DFT results

nitrogen impurity on the Si site at the C49 TiSi2(021)/Si(110) interface, areal density 0.6 × 10¹⁴ cm⁻²; r2SCAN meta-GGA (remark: another sort of site lies lower; the contact is strongly strained; the reference site may not be converged; an idealized interface; this method failed its lab check); segregation energy from bulk Si -1.82 eV; impurity segregation energy at the interface with respect to the C49-TiSi2 bulk -1.66 eV
Ta2Se(001) (P4/nmm)/Ag2BaSnS4(001) (I222); r2SCAN+rVV10 (remark: this method failed a lab check: work of separation); interface separation energy 0.31 J/m2
Pd(001) on Y2O3(110) (bixbyite structure); r2SCAN+rVV10; film–substrate separation 2.19 Å
ZnTe/In0.875Al0.125As, (110) orientation, at the in-plane lattice constant of ZnTe; HSE06 with spin–orbit coupling; VBM of ZnTe relative to In0.875Al0.125As -0.090 eV; calculated band gap of ZnTe 1.989 eV; calculated band gap of In0.875Al0.125As 0.455 eV
CoGa(110) (Pm-3m)/LaZn5(10-10) (P6/mmm); r2SCAN+rVV10; interface separation energy 2.82 J/m2; shortest distance across the interface 2.36 Å; Φ(CoGa) − Φ(LaZn5) 0.94 eV
interfacial In on Si lattice sites at the Al(001)/Si(001) contact, areal density 1.69 × 10¹⁴ cm⁻²; HSE06 hybrid DFT (remark: another sort of site lies lower; the contact is strongly strained; a lone dopant may differ; an idealized interface; the same calculation in r2SCAN failed its lab check); segregation energy from bulk Si -1.19 eV
SrCaGe(100) (Pnma) deposited on Ga2O3(10-11) (R-3c); r2SCAN+rVV10 with HSE06 band edges; VBM of SrCaGe relative to Ga2O3 3.92 eV; CBM of SrCaGe relative to Ga2O3 0.14 eV
NbIr deposited on 4H-SiC(0001); r2SCAN meta-GGA; energy per unit interface area 1.01 J/m2
Ti(10-10) (P63/mmc)/BaTe2(100) (I4/mcm); r2SCAN+rVV10; shortest distance across the interface 2.62 Å; potential step due to the interface dipole 0.07 eV
YRh5 deposited on GaSb(001); r2SCAN with HSE06 band edges (remark: this method failed its lab check); Schottky barrier height for electrons 0.20 eV; Schottky barrier height for holes 0.34 eV
amorphous SiO2/largely crystalline HfO2 with an oxide layer of 50% La and 50% Pr; r2SCAN with HSE06's opening (remark: a learned potential made the glass; 4f levels left out); calculated bandgap (slab calculation) 4.940 eV
Ti0.6Hf0.4O2 gate dielectric on GaN; r2SCAN with hybrid band edges (remark: a learned potential made the glass; this method failed a lab check: barrier for electrons); CBO (Ti0.6Hf0.4O2 relative to GaN) 0.824 eV